compound; space group; functional; remark; formation energy from the elements [eV/atom]
CuGa2Hf; P4/mmm, #123; DFT-HSE06; -; -0.4
Rh2Cl2I3Br; P1; DFT (LDA); doubtful: it includes the strain energy of another functional's geometry; -0.7
BLi2N2Na; I4/mmm, #139; RPA@r2SCAN; -; -0.8
BaAg2Pb2; I4/mmm; r2SCAN-L; -; -0.3
AgAsCaSr; F-43m, #216; DFT-PBEsol; -; -0.7
BGa5InSb7; R3m, #160; DFT-PBEsol; -; 0.1
GaGe2Sb; I-42d, #122; DFT-HSE06; -; 0.0
Au2PtZn; I4/mmm, #139; DFT-PBEsol; -; -0.2
GeMoO2; C2/m, #12; DFT-r2SCAN; -; -1.3
BiO8ScV2; I-4m2, #119; DFT-r2SCAN; -; -2.6
AsCu2SiSr; I4mm, #107; DFT (LDA); -; -0.5
AgAu4Sn; F-43m, #216; DFT-HSE06; -; 0.0
Al6FeHfOs2Ti2; Imm2, #44; DFT-PBEsol; -; -0.4
Be2SSe2Te3Zn4; Cm, #8; PET-OMat-S (machine-learned potential); -; -0.6
Al2As3Ga2P; Fmm2, #42; DFT-r2SCAN; -; -0.6
CrNiSe2; P-31m, #162; DFT (LDA); not the ground state; -0.2